First-principles data

Formula	Symmetry	Method	States at the Fermi level [per eV per atom]
AgTe2Se	R3m	r²SCAN+rVV10	0.66
Ga2RuSc2	C2/m	r2SCAN	0.39